DFT results

We ran r2SCAN+rVV10 on Hf3Ru2Cu (P4/mmm) and found that its mean density of states in a window of roughly ±0.2 eV centred on E_F is 0.486 states/eV per atom.
We ran DFT-r2SCAN on ordered CaS0.25Se0.75 (Cmmm) (-3.6% biaxial strain parallel to (001)) and found that its total energy per atom referenced to zero strain is 25.21 meV atom⁻¹ and its mean in-plane stress (negative in compression) is -4.675 GPa.
When delta′-Ti2N (I41/amd) (-3% biaxial strain in the (100) plane) is calculated with GFN1-xTB (tight binding), the total energy per atom referenced to zero strain is 11.55 meV atom⁻¹ and the mean in-plane stress (negative in compression) is -5.932 GPa.
When TiWCoCu (Pmmm) is calculated with vdW-DF3-opt2, the volume is 13.1 Å³/atom.
We ran DFT-HSE06 on Ge5Si2C (Cmm2) (remark: without LO-TO splitting) and found that its maximum zone-center phonon frequency (no LO-TO splitting) is 604 cm^-1.
When D022 VNi3 (I4/mmm) (+2.25% shear deformation between [100] and [001]) is calculated with MEAM (force field) (remark: without LO-TO splitting), the maximum zone-center phonon frequency (no LO-TO splitting) is 427 cm^-1.
When In2Ga2N3Sb (R3m) (at a pressure of 8 GPa) is calculated with DFT-PBEsol, the volume is 15.9 Å³/atom.
We ran r2SCAN+D3(BJ) on ordered MoSe0.5Te1.5 (Pm) and found that its volume is 24.9 Å³/atom.